compound	space group	case	method	remark	result
vanadium boride (V2B3)	#63	under biaxial strain of +2% in the (001) plane	r2SCAN	without LO-TO splitting	top optical phonon 920 cm⁻¹
zinc mercury telluride (Zn2HgTe3)	#24	-	LDA	-	volume 26.4 Å³ per atom
strontium indium oxide (Sr3InO)	#221	under biaxial strain of +1% in the (001) plane	rev-vdW-DF2	-	density of states within about 0.2 eV of the Fermi level 0.946 states/eV per atom; energy relative to the unstrained cell 0.576 meV/atom; mean in-plane stress, positive in tension 0.381 GPa
hafnium antimonide (Hf2Sb)	#69	-	HSE06	-	volume 21.9 Å³ per atom
ordered Ga0.5Al0.5BP2	#38	under biaxial strain of -2% in the (001) plane	PBEsol	-	energy relative to the unstrained cell 8.855 meV/atom; mean in-plane stress, positive in tension -4.631 GPa
ordered HgGeP1.5Sb0.5	#5	-	LDA	doubtful: it includes the strain energy of another functional's geometry	energy of formation 0.06 eV per atom
LaScAs	P4/nmm	-	LAK	-	energy of formation -1.07 eV per atom
FePdPt2	P4/mmm	+1.5% uniaxial strain along [110]	PBEsol	doubtful	spin polarisation near the Fermi level -42.73 %
intermetallic CaGa3Al4	#123	lattice parameters set to SrGa3Al4 values	HSE12	-	calculated band gap 0.00 eV
S2 Se2 Te2 Zr3	#12	-	rev-vdW-DF2	-	density of states within about 0.4 eV of the Fermi level 0.234 states/eV per atom
ordered BaScAgSe0.5S2.5	#8	-	r2SCAN+SOC	-	hole mass (harmonic mean over directions) 0.557 m_e
ordered Rb0.5K1.5N2F	#8	at p = 5 GPa	PET-MAD-S 1.6 (machine-learned potential)	-	lowest optical phonon at the zone centre (negative if imaginary) 86.50 cm⁻¹